Calculated properties

r²SCAN+U predicts that Li₂NiCoF₆ (space group R3) has a magnitude of e²qQ/h at the Co site of 94.6 MHz and a highest zero-field quadrupole resonance frequency of the Co nuclei of 20.3 MHz. r²SCAN gives Hf₆CrAl₂ (space group P6̄2m) a magnitude of e²qQ/h at the Al site of 11.2 MHz and a highest zero-field quadrupole resonance frequency of the Al nuclei of 3.35 MHz. r²SCAN+rVV10 predicts that RbBa₂BiO (space group P4/mmm) has a magnitude of e²qQ/h at the Ba site of 108 MHz, a highest zero-field quadrupole resonance frequency of the Ba nuclei of 54.6 MHz, a principal component of the electric field gradient at the bismuth site of 20.0 ×10²¹ V/m², a quadrupole asymmetry parameter for bismuth of 0.00, a magnitude of e²qQ/h at the Bi site of 204 MHz and a highest zero-field quadrupole resonance frequency of the Bi nuclei of 34.0 MHz. r²SCAN+rVV10 predicts that K₄La₃ScS₈ (space group R3̄m) has a magnitude of e²qQ/h at the Sc site of 2.31 MHz and a highest zero-field quadrupole resonance frequency of the Sc nuclei of 0.495 MHz. r²SCAN+U gives CuCrO3 (space group P-1) a magnitude of e²qQ/h at the Cr site of 19.0 MHz and a highest zero-field quadrupole resonance frequency of the Cr nuclei of 10.7 MHz. r²SCAN gives Li₂GdIO₆ (space group R3̄) a magnitude of e²qQ/h at the Gd site of 576 MHz, a highest zero-field quadrupole resonance frequency of the Gd nuclei of 288 MHz, a principal component of the electric field gradient at the iodine site of -0.54 ×10²¹ V/m², a quadrupole asymmetry parameter for iodine of 0.00, a magnitude of e²qQ/h at the I site of 9.02 MHz and a highest zero-field quadrupole resonance frequency of the I nuclei of 2.71 MHz. r²SCAN predicts that MnFe3Al (space group P21/c) has a magnitude of e²qQ/h at the Al site of 3.26 MHz and a highest zero-field quadrupole resonance frequency of the Al nuclei of 0.946 MHz. r²SCAN gives AuHf₄N₂S (space group P6̄m2) a magnitude of e²qQ/h at the S site of 8.36 MHz and a highest zero-field quadrupole resonance frequency of the S nuclei of 4.18 MHz. r²SCAN+rVV10 predicts that CuAu-I-type Ga₂SbAs has a magnitude of e²qQ/h at the Sb site of 40.2 MHz, a highest zero-field quadrupole resonance frequency of the Sb nuclei of 12.1 MHz, a principal component of the electric field gradient at the arsenic site of -2.28 ×10²¹ V/m², a quadrupole asymmetry parameter for arsenic of 0.00, a magnitude of e²qQ/h at the As site of 17.1 MHz and a highest zero-field quadrupole resonance frequency of the As nuclei of 8.57 MHz. r²SCAN predicts that MoCrFe (space group Imma) has a magnitude of e²qQ/h at the Cr site of 6.29 MHz, a highest zero-field quadrupole resonance frequency of the Cr nuclei of 3.16 MHz, a principal component of the electric field gradient at the iron site of -3.01 ×10²¹ V/m² and a quadrupole asymmetry parameter for iron of 0.56. r²SCAN+rVV10 gives ZnGaAlTe₂Se₂ (space group P1) a magnitude of e²qQ/h at the Ga site of 1.84 MHz, a highest zero-field quadrupole resonance frequency of the Ga nuclei of 0.925 MHz, a principal component of the electric field gradient at the aluminum site of -0.27 ×10²¹ V/m², a quadrupole asymmetry parameter for aluminum of 0.86, a magnitude of e²qQ/h at the Al site of 0.944 MHz and a highest zero-field quadrupole resonance frequency of the Al nuclei of 0.255 MHz. r²SCAN+rVV10 predicts that Cs3Dy3ZrS8 (space group R-3m) has a magnitude of e²qQ/h at the Zr site of 5.57 MHz and a highest zero-field quadrupole resonance frequency of the Zr nuclei of 1.67 MHz. r²SCAN predicts that Zr₂V₃Mn (space group R3̄m) has a magnitude of e²qQ/h at the V site of 1.42 MHz, a highest zero-field quadrupole resonance frequency of the V nuclei of 0.301 MHz, a principal component of the electric field gradient at the manganese site of -1.84 ×10²¹ V/m², a quadrupole asymmetry parameter for manganese of 0.00, a magnitude of e²qQ/h at the Mn site of 14.7 MHz and a highest zero-field quadrupole resonance frequency of the Mn nuclei of 4.40 MHz. r²SCAN gives TiNb3Ga2 (space group Cmmm) a magnitude of e²qQ/h at the Ga site of 18.3 MHz and a highest zero-field quadrupole resonance frequency of the Ga nuclei of 9.91 MHz. r²SCAN+U gives Rb₂UCl₄F₂ (space group C2/m) a magnitude of e²qQ/h at the Cl site of 7.56 MHz, a highest zero-field quadrupole resonance frequency of the Cl nuclei of 4.07 MHz, a principal component of the electric field gradient at the fluorine site of 2.38 ×10²¹ V/m² and a quadrupole asymmetry parameter for fluorine of 0.39. r²SCAN predicts that Mg₁₄HfBi (space group P6̄m2) has a magnitude of e²qQ/h at the Bi site of 86.2 MHz and a highest zero-field quadrupole resonance frequency of the Bi nuclei of 14.4 MHz.